Computed values

a free-standing (001) film of 7 cation layers cut from rutile (P42/mnm) SnO2, bare / r2SCAN+rVV10 (remark: not checked against measurements) / mean bond length in cation plane 1 from each surface, averaged over both sides: 1.977 angstrom / mean bond length in cation plane 2 from each surface, averaged over both sides: 2.088 angstrom / mean bond length in cation plane 3 from each surface, averaged over both sides: 2.056 angstrom / mean bond length in cation plane 4 from each surface, averaged over both sides: 2.070 angstrom